| crystal | symmetry | case | functional | remark | result |
|---|---|---|---|---|---|
| AlTaO4 | Pbcn | Tm on Ta's site | r²SCAN with HSE06 band edges | further charges may be stable | unpaired electrons outside 4f shells (charge -1) 1; unpaired electrons outside 4f shells (charge -2) 0.00 |
| Eu3Al2As4 | C2/c | (110) surface, ending in Eu over As | r²SCAN+rVV10 | - | moment within spheres of topmost atoms (Eu) 6.89 μB |
| HfCa$_4$N$_4$(2$\bar{2}$1) surface | P$\bar{1}$ | CaN (out of HfCa4N4) termination above Ca3HfN3 (out of HfCa4N4) and HfCa4N4 | r²SCAN | - | filled surface states above valence top 0.31 eV; empty surface states below conduction bottom 1.19 eV; tensile surface stress averaged over directions -0.3 N/m |
| tetragonal HfSrO$_3$ | - | self-trapped hole polaron | r²SCAN | The perfect crystal gains by a distortion that a defect or a carrier set off in another calculation, so it is probably unstable at 0 K, and these numbers are for the undistorted form | trapping energy 0.49 eV; level above valence band 1.56 eV; distortion energy 1.07 eV; hopping barrier 0.06 eV |